DFT results

We ran r²SCAN on La3FeGaS7 in P63 (spins alternating (0001) planes) and found that its density of states within about 0.4 eV of the Fermi level is 0.222 states/eV per atom and its largest spin moment on one atom is 3.269 μB.
When Hf3PtS2Se6 in P2/m (+1% uniaxial strain along [010]) is calculated with HSE06+D3, the volume is 24 Å³/atom.
When LaY3Ag2 in P4/mmm (+1.2% uniaxial strain along [110]) is calculated with r²SCAN, the lattice constant a is 3.641 Å, the lattice constant c is 12.64 Å, the density is 6.158 g/cm³, the mean distance to the nearest neighbour is 3.197 Å, the shortest distance from Y to its first shell of neighbours is 3.099 Å and the longest distance from Y to its first shell of neighbours is 3.178 Å.
We ran rev-vdW-DF2+SOC on TiSnS2Se2 in P-3m1 and found that its density of states within about 0.2 eV of the Fermi level is 0.152 states/eV per atom.